Ti$_2$MnB$_2$ (P4/mbm, #127) was studied in r²SCAN, where its total magnetic moment per atom equals 0.00 μB per atom. Within r²SCAN, V$_5$Si$_3$N (P6$_3$/mcm, #193) is found to have a total magnetic moment per atom of 0.00 μB per atom. Within r2SCAN+U, BaNi$_2$F$_6$ (P$\bar{3}$1m, #162) (remark: the magnetic order is undecided) is found to have a total magnetic moment per atom of 0.44 μB per atom. Within r2SCAN+D4, H$_2$S$_3$ (Fdd2, #43) is found to have a total magnetic moment per atom of 0.00 μB per atom. ordered Hg$_{0.5}$Zn$_{0.5}$Se (R3m, #160) was studied in r2SCAN+rVV10, where its total magnetic moment per atom equals 0.00 μB per atom. Within r²SCAN, ordered CdGeAs$_{0.5}$P$_{1.5}$ (C2, #5) is found to have a total magnetic moment per atom of 0.00 μB per atom. MgFe$_3$O$_5$ (Cmcm, #63) was studied in r2SCAN+U, where its total magnetic moment per atom equals 0.00 μB per atom. ZnIn$_2$SnP$_4$ (I$\bar{4}$2m, #121) was studied in r2SCAN+rVV10, where its total magnetic moment per atom equals 0.00 μB per atom. Ti$_2$TaMo$_2$ (R$\bar{3}$m, #166) was studied in r2SCAN+rVV10 (remark: the magnetic order is undecided), where its total magnetic moment per atom equals 0.04 μB per atom. Ba$_3$Ga$_4$O$_9$ (P$\bar{1}$, #2) was studied in r²SCAN, where its total magnetic moment per atom equals 0.00 μB per atom. Within r²SCAN, Ti$_6$O (P$\bar{3}$1m, #162) is found to have a total magnetic moment per atom of 0.00 μB per atom. Within HSE06, Ti$_2$VO$_4$ (Fdd2, #43) is found to have a total magnetic moment per atom of 0.14 μB per atom. Ti$_5$Ga$_3$O (P6$_3$/mcm, #193) was studied in r²SCAN (remark: the magnetic order is undecided), where its total magnetic moment per atom equals 0.00 μB per atom. Within r2SCAN+U, olivine LiNiPO$_4$ is found to have a total magnetic moment per atom of 0.00 μB per atom. CuMg$_2$InSe$_4$ (Cm, #8) was studied in r2SCAN+rVV10, where its total magnetic moment per atom equals 0.00 μB per atom. Within r²SCAN, BaSrMgWO6 (P4/nmm) is found to have a total magnetic moment per atom of 0.00 μB per atom.